formula, symmetry, system, functional, ∫(ρ↑ − ρ↓) dV over the atom's Voronoi cell [electrons]
InGaZnO4, P2/m, "Fe on Ga's site, Ga and Zn ordered in rows, charge +1, spin 2, about Cs symmetry, nucleus: Ga with 5 O at 1.87 to 2.15 Å, 3.32 Å from the atom with the most spin, mean of 2 alike", PBEsol on HSE06 geometries, 0.008